With DFT (PBEsol), we obtain for Al2CoFeMn2Ni2 in P-4m2 a polycrystalline transverse sound velocity of 3.680 km s⁻¹ and a Debye temperature (elastic) of 542.6 K.
Calculations on lanthanum fluoride selenide (LaSeF) in P63/mmc with DFT (PBEsol) yield a static dielectric constant ε_0 of 18.7.
Calculations on C4H8N12S6 in P21/c with rVV10 (remark: doubtful) yield a harmonic mean of the directional hole effective masses of 1.808 mₑ.
Calculations on Si3GeSn2 in P3m1 (-2% biaxial strain in the (0001) plane) with LAK yield a computed energy band gap of 0.00 eV.
With r²SCAN+D3(BJ), we obtain for BiSe3Sn in R-3 (-1.6% biaxial strain in the (0001) plane) a volume of 28.8 Å³/atom.
Calculations on MgIn7La4Pt2Li2 in P1 with BEEF-vdW yield a N(E) within ~0.4 eV of E_F of 0.656 states/eV per atom.
With DFT (PBEsol), we obtain for AlCuZr2 in P4/mmm a volume of 17.6 Å³/atom.
Calculations on CdHfPd2 in Fm-3m with r2SCAN meta-GGA yield a N(E) within ~0.2 eV of E_F of 0.522 states/eV per atom, a mean magnitude of the group velocity on the Fermi surface of 6.148 10⁵ m/s, a Voigt–Reuss–Hill shear modulus of 40.40 GPa, an E_Hill of 111.5 GPa, an elastic stiffness c11 of 178.2 GPa and an elastic stiffness c12 of 142.3 GPa.
Calculations on AlB4N3P2 in R3m with DFT (PBEsol) yield a strong-absorption onset (α = 10 μm⁻¹) of 4.064 eV, a reflectivity R(λ = 589 nm) of 23.74 %, a n at 589 nm of 2.900, an extinction coefficient k at 589 nm of 0.037, a n at 193 nm of 3.434 and an extinction coefficient k at 193 nm of 1.738.
With r2SCAN meta-GGA, we obtain for BaIrO6Rh in P312 (remark: doubtful: the average over energy may be far from the value at the Fermi level itself, and can even change the other way) a N(E) within ~0.2 eV of E_F of 0.489 states/eV per atom.
With evGW0@r²SCAN, we obtain for Br2HK in I4/mcm (+3% shear strain between [001] and [100]) a computed E_g (direct) of 7.289 eV.
With rev-vdW-DF2, we obtain for ordered HfPtS1.5Se2.5 in P3m1 (-1% uniaxial strain along [1-100]) a volume of 22.2 Å³/atom.
With DFT (PBEsol), we obtain for BaMgZn2 in R3m (+2% uniaxial strain along [0001]) a N(E) within ~0.2 eV of E_F of 0.750 states/eV per atom, a mean magnitude of the group velocity on the Fermi surface of 3.991 10⁵ m/s, a strain energy E_s of 1.270 meV/atom and a tension-positive uniaxial stress of 0.752 GPa.
With r2SCAN meta-GGA, we obtain for NZr4 in Cmce a N(E) within ~0.2 eV of E_F of 0.661 states/eV per atom.
Calculations on Cs2RbTaS2Se2 in Cmm2 with r2SCAN meta-GGA yield a volume of 38.0 Å³/atom.
With HSE06+D3, we obtain for CdI6Mg2 in C2/m (at 4 GPa) a volume of 30.4 Å³/atom.